At the EV93 level, triclinic C₈H₆F₄ (P-1) (remark: doubtful) shows an electron effective mass of 2.85 mₑ.

According to DFT-PBEsol, tetragonal LiIn₅S₄Se₄ (P-42m) has an electron effective mass of 0.14 mₑ.

At the DFT-r2SCAN level, LiTaSe3 (R3c) shows an electron effective mass of 0.47 mₑ.

At the DFT-PBEsol level, orthorhombic La₂YBiO₄Te₂ (Amm2) (remark: doubtful: the result may have an error that comes from the set-up or the analysis) shows an electron effective mass of 1.22 mₑ.

According to WC, Ba2TiSnO6 (P4/mmm) (+3.6% shear strain between [001] and [110]) has an electron effective mass of 0.39 mₑ.

At the DFT-PBEsol level, triclinic ZnInGaSe₃Te (P1) (-2.4% strain applied along the [100] axis) shows an electron effective mass of 0.11 mₑ.

According to HSE06+D3, orthorhombic C₂N₂S (Cmce) (in the C₂N₂Se lattice) has an electron effective mass of 1.46 mₑ.

At the DFT-HSE06 level, Ba4PBiSe (I4mm) shows an electron effective mass of 0.14 mₑ.